[r2SCAN molecular dynamics] monoclinic HfO2(-111), initially bare, with O replaced by 2 Cl at 0.8 per nm², recoil ejection of Hf from the surface, kick along the outward normal to the Hf atom, which has 5 Hf-O and 2 Hf-Cl bonds to the surface and lies 1.77 Å below the highest atom, 1.31 nm² cell at 0 K, one trajectory after a recoil of 25.53 eV, the departing fragment being the kicked atoms with any ligands that hung on them, less any that have broken away: out-of-plane kinetic energy of the departing fragment at 9.94 fs = 23.72 eV, out-of-plane kinetic energy of the departing fragment at 21 fs = 19.52 eV, out-of-plane kinetic energy of the departing fragment at 33.33 fs = 15.19 eV, out-of-plane kinetic energy of the departing fragment at 44.9 fs = 11.86 eV, out-of-plane kinetic energy of the departing fragment at 61.12 fs = 7.61 eV, out-of-plane kinetic energy of the departing fragment at 80.46 fs = 4.02 eV
[r2SCAN+rVV10] SiO2(101) (α-cristobalite, single SiOH: 4.9 nm⁻²), C atom (in a molecule with no bond to the surface; bonded to 2 H, C and Ru) of intact adsorbed RuCpEt(CO)2, adsorbed at a surface density of 0.61 × 10¹⁴ per cm²: C–H bond length = 1.09 angstrom, C–C bond length = 1.52 angstrom, C–Ru bond length = 2.17 angstrom, vertical distance above the highest heavy atom of the adsorbate-free surface = 4.6 angstrom